Experimentally, GeO2 (argutite, P42/mnm) has a bulk modulus of 258 GPa (isothermal). Calculations on germanium(IV) oxide (space group I41/amd) with DFT (PBEsol) yield a bulk modulus B of 182 GPa.
Calculations on Y3SiSe2 (space group I4/mmm) with DFT (PBEsol) yield an enthalpy of formation of -1.6 eV atom⁻¹.